Compound & Space group & System & Theory & Remark & Result \\
\hline
monoclinic AlO9V3 & C2/c, no. 15 & molybdenum at the vanadium position (Mo_V), 8f site, fractional coordinates 0.12, 0.1, 0.18 & r2SCAN with HSE06 band edges & - & donor level (0/+1) above Ev 3.07 eV; donor level (0/+1) below Ec 0.83 eV \\
cubic O3Y2 & Ia-3, no. 206 & vacancy on the oxygen sublattice (V_O) & DD-RSH-CAM & - & double donor level (+1/+2) above Ev 4.03 eV; double donor level (+1/+2) below Ec 3.02 eV; donor level (0/+1) above Ev 5.22 eV; donor level (0/+1) below Ec 1.84 eV; acceptor level (−1/0) above Ev 6.44 eV; acceptor level (−1/0) below Ec 0.62 eV \\
cubic AsGa4Sb3 & P-43m, no. 215 & vacancy on the antimony sublattice (V_Sb) & DD-RSH-CAM & - & transition level (−1/+1) above Ev 0.15 eV; transition level (−1/+1) below Ec 0.32 eV \\
beta-Li3O4P & - & copper at the lithium position (Cu_Li), at (0, 0.16, 0), Wyckoff 2a & r2SCAN with HSE06 band edges & further charges may be stable & double donor level (+1/+2) above Ev 0.17 eV \\